DFT (PBEsol) gives GaTi3Zn2 (100) [Cmmm, no. 65] (slab thickness = 4.0 Å) a computed E_gap of 0.00 eV.